* La$_{2}$Au$_{5}$Al$_{5}$ (space group #47): r2SCAN absorptive part of the interband relative permittivity at 0.5 eV 48, absorptive part of the interband relative permittivity at 0.75 eV 25, absorptive part of the interband relative permittivity at 1 eV 30, absorptive part of the interband relative permittivity at 1.25 eV 28, absorptive part of the interband relative permittivity at 1.5 eV 24, absorptive part of the interband relative permittivity at 2 eV 22
* SrMg$_{3}$Al$_{2}$ (space group #12): r2SCAN absorptive part of the interband relative permittivity at 3 eV 11, absorptive part of the interband relative permittivity at 5 eV 2.2